Q: What does r²SCAN with HSE06 band edges give for Ta on Li's site in LiTaF6 (R-3)?
A: The transition level below conduction band (0/-1) is 0.53 eV.